Calculated properties

HfPdAgIn (space group F-43m, No. 216)
functional: DFT-PBEsol
elastic modulus C44: 75.37 GPa
direction-averaged ωp: 4.244 eV
ρ0λ averaged over transport directions: 16.01 10⁻¹⁶ Ω m²
Poisson's ratio (Hill): 0.399

Mg3SnS4 (space group P4/mmm, No. 123)
functional: DFT-HSE06
elastic modulus C44: 37.65 GPa
Poisson's ratio (Hill): 0.239
aggregate compressional wave velocity VP: 6.116 km s⁻¹
polycrystalline shear wave velocity: 3.581 km s⁻¹
θD^el: 438.4 K

CdZn2Te3 (space group P31m, No. 157)
functional: PET-OMat-S (machine-learned potential)
elastic modulus C44: 15.63 GPa
Poisson's ratio (Hill): 0.299
aggregate compressional wave velocity VP: 3.408 km s⁻¹
polycrystalline shear wave velocity: 1.826 km s⁻¹
θD^el: 191.8 K

RbLiCdTe2 (space group I-4m2, No. 119)
functional: PET-MAD-S 1.6+D3(BJ) (machine-learned potential)
elastic modulus C44: 7.88 GPa
Poisson's ratio (Hill): 0.292
aggregate compressional wave velocity VP: 2.641 km s⁻¹
polycrystalline shear wave velocity: 1.433 km s⁻¹
θD^el: 150.9 K

TaNi6Si4 (space group P-6m2, No. 187)
functional: PET-OMat-S (machine-learned potential)
elastic modulus C44: 97.51 GPa
Poisson's ratio (Hill): 0.331
aggregate compressional wave velocity VP: 6.005 km s⁻¹
polycrystalline shear wave velocity: 3.021 km s⁻¹
θD^el: 440.7 K

potassium hexafluoroaurate (space group R-3, No. 148)
functional: SevenNet-0+D3(BJ) (machine-learned potential)
elastic modulus C44: 5.90 GPa
Poisson's ratio (Hill): 0.305
aggregate compressional wave velocity VP: 2.493 km s⁻¹
polycrystalline shear wave velocity: 1.320 km s⁻¹
θD^el: 175.7 K

Li4BaBi2 (space group R-3m, No. 166)
functional: PET-OMAD-S (machine-learned potential)
elastic modulus C44: 15.38 GPa
Poisson's ratio (Hill): 0.204
aggregate compressional wave velocity VP: 3.137 km s⁻¹
polycrystalline shear wave velocity: 1.912 km s⁻¹
θD^el: 214.2 K

ScTi2Al4 (space group I4/mmm, No. 139)
functional: PET-MAD-S 1.6 (machine-learned potential)
elastic modulus C44: 66.49 GPa
Poisson's ratio (Hill): 0.223
aggregate compressional wave velocity VP: 7.165 km s⁻¹
polycrystalline shear wave velocity: 4.278 km s⁻¹
θD^el: 542.8 K

BaNi2Ge2O7 (space group I4/mmm)
functional: DFT-HSE06
remark: not the ground state
elastic modulus C44: 83.08 GPa
maximum local spin moment: 1.733 Bohr magnetons
Poisson's ratio (Hill): 0.280
aggregate compressional wave velocity VP: 6.911 km s⁻¹
polycrystalline shear wave velocity: 3.821 km s⁻¹
θD^el: 575.6 K

BAl4Sb5 (space group I-4, No. 82)
functional: MACE-MPA-0 (machine-learned potential)
elastic modulus C44: 31.37 GPa
Poisson's ratio (Hill): 0.319
calculated Vickers hardness (empirical relation): 3.595 GPa
aggregate compressional wave velocity VP: 4.508 km s⁻¹
polycrystalline shear wave velocity: 2.325 km s⁻¹
θD^el: 257.0 K

YRhSi (space group P4/nmm, No. 129)
functional: SevenNet-0 (machine-learned potential)
elastic modulus C44: 36.07 GPa
Poisson's ratio (Hill): 0.327
aggregate compressional wave velocity VP: 4.829 km s⁻¹
polycrystalline shear wave velocity: 2.449 km s⁻¹
θD^el: 304.6 K

TiCoAgCu (space group P4mm)
functional: PET-OMat-S (machine-learned potential)
elastic modulus C44: 62.80 GPa
Poisson's ratio (Hill): 0.369

Mg2CdZn2Te5 (space group R3m, No. 160)
functional: PET-OMat-S (machine-learned potential)
elastic modulus C44: 12.40 GPa
Poisson's ratio (Hill): 0.323
aggregate compressional wave velocity VP: 3.461 km s⁻¹
polycrystalline shear wave velocity: 1.770 km s⁻¹
θD^el: 184.3 K

Cd4HgSe2Te3 (space group R3m, No. 160)
functional: DFT-PBEsol
elastic modulus C44: 12.25 GPa
Poisson's ratio (Hill): 0.356
aggregate compressional wave velocity VP: 3.194 km s⁻¹
polycrystalline shear wave velocity: 1.508 km s⁻¹
θD^el: 159.5 K

Mg3Au2In (space group P4/mmm)
functional: MACE-MPA-0 (machine-learned potential)
elastic modulus C44: 28.02 GPa
Poisson's ratio (Hill): 0.331
aggregate compressional wave velocity VP: 3.168 km s⁻¹
polycrystalline shear wave velocity: 1.591 km s⁻¹
θD^el: 196.6 K

CsGeSb (space group P3m1)
functional: BEEF-vdW
elastic modulus C44: 14.77 GPa
Poisson's ratio (Hill): 0.253
aggregate compressional wave velocity VP: 2.874 km s⁻¹
polycrystalline shear wave velocity: 1.654 km s⁻¹
θD^el: 162.0 K

Au2Ga2Sn (space group P-3m1, No. 164)
functional: PET-OMat-S (machine-learned potential)
elastic modulus C44: 4.53 GPa
Poisson's ratio (Hill): 0.453
aggregate compressional wave velocity VP: 2.701 km s⁻¹
polycrystalline shear wave velocity: 0.796 km s⁻¹
θD^el: 96.46 K

TaNbVN3 (space group P3)
functional: PET-OMat-S (machine-learned potential)
elastic modulus C44: 143.4 GPa
Poisson's ratio (Hill): 0.283
aggregate compressional wave velocity VP: 7.109 km s⁻¹
polycrystalline shear wave velocity: 3.908 km s⁻¹
θD^el: 585.4 K

TeAsCl (space group P3m1, No. 156)
functional: PET-MAD-S 1.6+D3(BJ) (machine-learned potential)
elastic modulus C44: 15.88 GPa
Poisson's ratio (Hill): 0.237

CaZrSe2 (space group P63/mmc)
functional: SevenNet-l3i5 (machine-learned potential)
elastic modulus C44: 52.10 GPa
Poisson's ratio (Hill): 0.271
aggregate compressional wave velocity VP: 4.975 km s⁻¹
polycrystalline shear wave velocity: 2.790 km s⁻¹
θD^el: 325.1 K

Hg5ZnSe2Te4 (space group P3m1, No. 156)
functional: DFT-PBEsol
elastic modulus C44: 13.26 GPa
Poisson's ratio (Hill): 0.352
aggregate compressional wave velocity VP: 2.930 km s⁻¹
polycrystalline shear wave velocity: 1.400 km s⁻¹
θD^el: 148.5 K

barium indate (space group P4/mmm, No. 123)
functional: MACE-MPA-0 (machine-learned potential)
elastic modulus C44: 37.57 GPa
Poisson's ratio (Hill): 0.344

HgGa2SnAs4 (space group I-42m, No. 121)
functional: PET-MAD-S 1.6 (machine-learned potential)
elastic modulus C44: 41.30 GPa
Poisson's ratio (Hill): 0.279
aggregate compressional wave velocity VP: 4.025 km s⁻¹
polycrystalline shear wave velocity: 2.227 km s⁻¹
θD^el: 250.7 K

ZrAuAl (space group F-43m, No. 216)
functional: DFT-PBEsol
elastic modulus C44: 65.67 GPa
Poisson's ratio (Hill): 0.305
aggregate compressional wave velocity VP: 4.898 km s⁻¹
polycrystalline shear wave velocity: 2.594 km s⁻¹
θD^el: 316.1 K